Compound & Case & Method & Remark & Result \\
\hline
reaction MoBr4(g) + 10/3 SiH3N(CH3)2(g) → MoSi2(s) + 4/3 SiBr3N(CH3)2(g) + 2 CH3NCH2(g) + 6 H2(g) & - & r2SCAN+rVV10//rev-vdW-DF2 & this method missed its lab check, putting depositions too far uphill & electronic energy change of the reaction, ΔE -0.96 eV; Gibbs free energy change at 200 °C for gaseous reactants and products each at 1 bar -3.93 eV; Gibbs free energy change at 300 °C for gaseous reactants and products each at 1 bar -4.45 eV; Gibbs free energy change at 400 °C for gaseous reactants and products each at 1 bar -4.97 eV \\
bare TiN(100) & intact adsorbed ZnMe2, coverage 0.86 per nm² & r2SCAN on r2SCAN+rVV10 geometries & - & WF after adsorption 3.00 eV \\
Si(100)-(2×1) surface with every surface dimer terminated by one F per atom & etch step F(g) → F (on the site's own Si), with the surface's Ge-Si (the named bond) parted (the first reaction of F• near the Si-Ge back bond of (*Ge)2(*SiF)SiF; Ge in place of two of the site's Si neighbours), 1.18 nm² supercell & HSE06-D3(BJ)//r2SCAN+rVV10 & this method missed its lab check on barriers; a barrierless path may exist; a lower path may exist; another bond may react more easily; its electronic state is in doubt; semilocal DFT tends to lower or remove radicals' barriers; the etchant has already bound at the start; the path was followed in a higher electronic state; the saddle covers only part of the step; the saddle may be that of another motion & reverse reaction barrier 1.49 eV \\
sinoite (disilicon dinitride oxide) & C_N-N_O associate, ground-state configuration in each charge state & HSE06 & not checked against measurements & relaxation volume (charge state +1, electron reservoir at the VBM) -3.1 Å³; V_rel (q = +1, EF = CBM) 6.2 Å³ \\
amorphous indium-zinc oxide (1:2 In:Zn) & Zn atom (bonded to 4 O; 2.74 Å from the defect) at an O vacancy holding one H (charge +1; as H on metal; the missing O was bonded to 1 In and 3 Zn; nearest metals Zn at 1.7 Å, In at 1.9 Å, Zn at 2.2 Å, Zn at 2.7 Å and In at 3.3 Å) & HSE06 on r2SCAN geometries & such values missed their lab check; a learned potential made the glass & ⁶⁷Zn quadrupolar coupling constant C_Q 26.0 MHz \\
Hf/Au(111) (single adatom) & - & PBEsol & the same calculation in r2SCAN+rVV10 missed its lab check on barriers; the adatom is metastable, as it's lower once it enters or rearranges the surface & lowest hopping diffusion barrier 0.100 eV; surface exchange barrier 0.344 eV \\
Zr at the symmetric [1-100] tilt grain boundary with (11-23) boundary plane in hcp Ru & 1 solute atom per 0.83 nm² & PBEsol & the same calculation in r2SCAN missed its lab check & lowest segregation energy, referenced to a substitutional site in bulk Ru (negative values favour segregation) -1.66 eV \\
reaction Sc(Me-amd)Cp2* → ScCp2* + Me-amd* on Al/Sc-terminated Al3Sc(111) precovered with 10.3 Sc per nm² & 2.03 nm² cell, Me-amd: N,N'-dimethylacetamidinate & rev-vdW-DF2 & this method missed its lab check on clean surfaces' barriers; the barrier may be far too high, as the path may not begin at the reactant's lowest pose & apparent activation barrier, referenced to the gas-phase reactant -3.06 eV \\